{"formula": "TlAgSnFCl5", "sg": "Imm2, #44", "xc": "PBEsol", "remark": "doubtful", "hole eff. mass (directional harmonic avg.) [m_0]": 1.208}
{"formula": "TeSe2", "sg": "C2/m, #12", "case": "atomically thin sheet, 1 layer", "xc": "LDA", "hole eff. mass (directional harmonic avg.) [m_0]": 0.504}
{"formula": "PdP2S6", "sg": "C2", "case": "sheet, 1 layer", "xc": "rVV10", "hole eff. mass (directional harmonic avg.) [m_0]": 0.664}
{"formula": "Be2Zn3SSe4", "sg": "Cm, #8", "xc": "r2SCAN", "remark": "doubtful", "hole eff. mass (directional harmonic avg.) [m_0]": 0.392}
{"formula": "Mg2Cd2S3Se", "sg": "Amm2, #38", "xc": "PBEsol", "hole eff. mass (directional harmonic avg.) [m_0]": 0.444, "polycrystalline shear modulus in the Voigt-Reuss-Hill approximation [GPa]": 16.95, "Hill Young's modulus EH [GPa]": 46.27, "ν (Hill average)": 0.365, "speed of sound (longitudinal, polycrystalline) [km s⁻¹]": 4.571, "shear sound speed (polycrystalline) [km s⁻¹]": 2.110}
{"formula": "Ag2CdSiS2Se2", "sg": "Fmm2, #42", "xc": "PBEsol", "hole eff. mass (directional harmonic avg.) [m_0]": 0.631, "polycrystalline shear modulus in the Voigt-Reuss-Hill approximation [GPa]": 16.78, "Hill Young's modulus EH [GPa]": 46.23, "ν (Hill average)": 0.378, "speed of sound (longitudinal, polycrystalline) [km s⁻¹]": 4.059}
{"formula": "FrNa2Li2CuP2", "sg": "C2/m, #12", "xc": "BEEF-vdW", "hole eff. mass (directional harmonic avg.) [m_0]": 0.678}
{"formula": "Mg3SnSTe3", "sg": "Cm, #8", "xc": "r2SCAN", "hole eff. mass (directional harmonic avg.) [m_0]": 0.361, "median photon energy of the optical transitions [eV]": 3.787}
{"formula": "NbRhCuIn", "sg": "F-43m", "xc": "HISS", "remark": "doubtful: the gap is so narrow that the bands may be inverted", "hole eff. mass (directional harmonic avg.) [m_0]": 0.861}
{"formula": "CsAlSe2", "sg": "C2/c, #15", "xc": "PBEsol", "hole eff. mass (directional harmonic avg.) [m_0]": 1.336, "polycrystalline shear modulus in the Voigt-Reuss-Hill approximation [GPa]": 7.46, "Hill Young's modulus EH [GPa]": 19.17, "ν (Hill average)": 0.284, "speed of sound (longitudinal, polycrystalline) [km s⁻¹]": 2.495}
{"formula": "Rb2AgAuH6", "sg": "I4/mmm", "xc": "r2SCAN", "hole eff. mass (directional harmonic avg.) [m_0]": 0.404}
{"formula": "W2S2SeTe", "sg": "Cm, #8", "case": "atomically thin sheet, 2 layers", "xc": "rev-vdW-DF2", "hole eff. mass (directional harmonic avg.) [m_0]": 2.207}